## trigonal SrMg2H6 in P-31m
HISS results
calculated minimum direct band gap: 4.511 eV
G_Hill: 23.34 GPa
Hill Young's modulus EH: 58.67 GPa
elastic stiffness constant C11: 81.69 GPa
elastic stiffness constant C12: 25.32 GPa
elastic stiffness constant C13: 22.81 GPa